{"compound": "F2 Li1 Mn3 S4", "space_group": "P-3m1, no. 164", "method": "HSE06", "density of states within about 0.4 eV of the Fermi level [states/eV per atom]": 0.142, "spin polarisation near the Fermi level [%]": 99.92, "largest spin moment on one atom [μB]": 4.288}
{"compound": "LaCu2F6", "space_group": "C2/m", "system": "(110) surface, 7.4 Å film", "method": "PET-OMat-S (machine-learned potential)", "surface energy [J/m²]": 0.26}